DFT (PBE) gives Ti₃Zr₄HfSi₈ in Pm, No. 6 ((001) plane strained biaxially by +1.5%) a density of states within about 0.4 eV of the Fermi level of 0.383 states/eV per atom, an energy relative to the unstrained cell of 6.651 meV/atom and a mean in-plane stress, positive in tension of 4.199 GPa. SCAN gives Ge3C in Cm a density of states within about 0.4 eV of the Fermi level of 0.139 states/eV per atom. DFT (r2SCAN) gives Co₇Ti₄Ge₆ in Im-3m, No. 229 (external pressure of 1.5 GPa) a density of states within about 0.4 eV of the Fermi level of 0.533 states/eV per atom. r2SCAN+rVV10 predicts that Fe₃S₄ in Fd-3m, No. 227 has a density of states within about 0.4 eV of the Fermi level of 0.624 states/eV per atom, a spin polarisation near the Fermi level of -9.45 % and a largest spin moment on one atom of 2.351 μB. LDA (VWN) predicts that ordered MnGa₀.₆Al₀.₄ in C2/m, No. 12 (nonmagnetic calculation) has a density of states within about 0.4 eV of the Fermi level of 1.777 states/eV per atom. DFT (r2SCAN) predicts that CrW₂O₉ in P4/mmm, No. 123 has a density of states within about 0.4 eV of the Fermi level of 0.354 states/eV per atom and a largest spin moment on one atom of 1.470 μB. rev-vdW-DF2 gives Sc2Ge3Te6 in R3m a density of states within about 0.4 eV of the Fermi level of 0.242 states/eV per atom. DFT (PBE) gives NiCo₂VSi₂ in P2₁/m, No. 11 a density of states within about 0.4 eV of the Fermi level of 0.867 states/eV per atom. PBE+D3(BJ)+U gives EuSr in Cmmm, No. 65 ([010]–[001] shear strain: +3%) a density of states within about 0.4 eV of the Fermi level of 1.079 states/eV per atom and a largest spin moment on one atom of 6.837 μB. DFT (PBEsol) gives Lu3Mn3Ga2Si in P-6 (spins ferromagnetic) a density of states within about 0.4 eV of the Fermi level of 0.893 states/eV per atom, a spin polarisation near the Fermi level of -37.71 % and a largest spin moment on one atom of 2.538 μB. DFT (PBEsol) gives Si₇Ge₃Sn₄ in R3m, No. 160 ((10-10) plane strained biaxially by +2%) a density of states within about 0.4 eV of the Fermi level of 0.149 states/eV per atom, an energy relative to the unstrained cell of 7.633 meV/atom and a mean in-plane stress, positive in tension of 2.434 GPa. GFN1-xTB (tight binding) gives SnSi₁₁ in P3m1, No. 156 (ε_biax = -2.25% in the (0001) plane, all other strains zero) a density of states within about 0.4 eV of the Fermi level of 0.125 states/eV per atom, an energy relative to the unstrained cell of 14.85 meV/atom and a mean in-plane stress, positive in tension of -4.773 GPa.